Computed values

| compound | symmetry | method | volume [Å³/atom] |
|---|---|---|---|
| AlCLaTi2 | P4/mmm | HSE06 hybrid DFT | 19 |
| AgCuAl | P-3m1 | DFT (PBEsol) | 14 |
| Cl2INZn3 | Pm | DFT (PBEsol) | 21 |
| AlB3N4 | P-43m | PET-OMAD-S+D3(BJ) (machine-learned potential) | 7 |